monoclinic La2TiNbO3N3(010) [Pm, no. 6]
functional: r²SCAN
VBM depth below vacuum: 3.8 eV

tetragonal Ca2TiO4(110) [I4/mmm, no. 139]
functional: r²SCAN
VBM depth below vacuum: 6.0 eV

HgNiMn2O6 [Cmcm], (001) surface
functional: r²SCAN+U
VBM depth below vacuum: 6.2 eV

rhombohedral PaNb3O6(10-11) [R-3, no. 148]
functional: r²SCAN
VBM depth below vacuum: 2.8 eV